First-principles data

PET-MAD-S 1.6 (machine-learned potential) predicts that the (010) surface of SrPb (Cmcm) (18.6 Å film) has a surface energy of 0.34 J/m2.

MACE-MPA-0 (machine-learned potential) predicts that HfThSi2O8 (I-4m2) has a formation energy of -3.40 eV/atom.